| Formula | Symmetry | System | Functional | Remark | Result |
|---|---|---|---|---|---|
| Mo | Im-3m | Te on Mo's site | r2SCAN + defect scattering theory | - | Δρ$_0$/c in the dilute limit 6.73 μΩ cm per at.% |
| water-solvated [Zn(C$_5$H$_7$O$_2$)(OH)(H$_2$O)$_3$] complex | - | octahedral, singlet, ligand bound by 2 carbonyl O; ligand, in any protonation state: acetylacetonate | B3LYP-D4/C-PCM with no outer waters | - | harmonic frequency of the highest-energy normal mode 3840 1/cm |
| addition reaction WOF$_4$ + CH$_3$OH → W(CH$_3$O)(OH)F$_4$ in the gas phase | - | - | PW6B95-D3(BJ)//ωB97X-D3(BJ) (ωB97X-V for some structures) | not checked against measurements | singlet TS enthalpy relative to isolated reactants (T = 298 K) 44.2 kJ mol⁻¹ |
| water-solvated [Zr(C$_2$H$_5$O$_7$P$_2$)(OH)(H$_2$O)$_4$] complex | - | dodecahedral, singlet, ligand bound by 3 phosphoryl O, protonated at alcohol O and phosphoryl O; ligand, in any protonation state: 1-hydroxyethane-1,1-diphosphonate | ωB97M-V/SMD//B3LYP-D4 with no outer waters | - | q$_{IAO}$(Zr) 1.72 e; intrinsic atomic orbital charge on the 1-hydroxyethane-1,1-diphosphonate ligand -1.97 e; net IAO charge on coordinated hydroxide -0.45 e; average IAO charge per water ligand 0.17 e; IAO partial charge of the most positively charged hydrogen atom 0.438 e |
| 4H-SiC | - | substitutional O on the C site, on the hexagonal site of C, net spin 0 μB at charge +2 and 1 μB at charge +1 | DFT-HSE06 | such values missed their lab check | lattice relaxation energy in charge state +2, starting from the relaxed structure of charge state +1 0.69 eV; mean number of phonons emitted (Huang–Rhys factor) on relaxing in charge state +2 from the charge +1 geometry 17; ħΩ (charge +2, +2/+1 configuration coordinate) 38 meV; lattice relaxation energy in charge state +1, starting from the relaxed structure of charge state +2 0.40 eV; mean number of phonons emitted (Huang–Rhys factor) on relaxing in charge state +1 from the charge +2 geometry 8.7; ħΩ (charge +1, +2/+1 configuration coordinate) 40 meV |
| elementary step NH$_2$* → NH* + H* on NH-precovered Rh(111) (7.9 NH/nm²) | - | 1.01 nm² cell | harmonic transition-state theory on RPBE//rev-vdW-DF2 | the layer rearranges into a higher form than its reference, and a lower one may exist; the barrier may be too high, as the path starts above the reactants' lowest state | log₁₀ of the forward rate constant k$_f$ (s⁻¹) at 200 °C -2.2; log₁₀ of the forward rate constant k$_f$ (s⁻¹) at 300 °C 0.5; log₁₀ of the forward rate constant k$_f$ (s⁻¹) at 400 °C 2.4 |
| Al2 Cu1 | I4/mcm | substitutional Ni on the Cu site | RPBE + defect scattering theory | not checked against measurements | Tr(Δρ$_0$)/(3c) (c → 0) 0.593 μΩ cm per at.% |
| gas-phase ion-pair formation e⁻ + MoO2Me → MoO2⁻ + CH3⁺ + e⁻ | - | - | r2SCAN-D4//ωB97X-D3(BJ) | not checked against measurements | thermodynamic threshold energy at 0 K 11.09 eV |